Calculated properties

r2SCAN molecular dynamics run on hydroxylated m-HfO2(-111) (terminal OH: 2.3 nm⁻², bridging OH: 2.3 nm⁻²) plus 0.8 nm⁻² HCl, recoil ejection of H2O from the surface, H2O with 1 O-Hf bond to the surface given 1.709 eV of translational energy straight out along the normal, its O starting 0.59 Å under the highest atom, single run in a 1.31 nm² cell at 0 K (remark: may be off, as the trajectory didn't conserve energy well) finished: pull-back force on H2O at 13.3 fs = 1.13 eV/Å, pull-back force on H2O at 28.3 fs = 0.70 eV/Å, pull-back force on H2O at 47.8 fs = 0.42 eV/Å, pull-back force on H2O at 70.3 fs = 0.21 eV/Å, pull-back force on H2O at 97.3 fs = 0.11 eV/Å
r2SCAN on r2SCAN+rVV10 geometries run on γ-InSe (R3m) with 2 at.% of the Se sublattice occupied by Cl (3.4×10^20 cm^-3), bulk layered solid, neutral supercell doping, In-bonded site (3 neighbors) in the +z half of its layer, frozen undoped r2SCAN+rVV10 lattice, scalar-relativistic (no SOC) (remark: not checked against measurements) finished: doping-induced valence band edge shift (aligned at the host cores) = -0.035 eV, spectral weight retained by the valence band edge = 98 %, Cl contribution to the valence band maximum = 0.3 %, change in CBM energy due to doping, with the host atom cores as reference = -0.056 eV, band-unfolding weight of the CBM state = 98 %, chlorine character of the conduction band edge = 0.9 %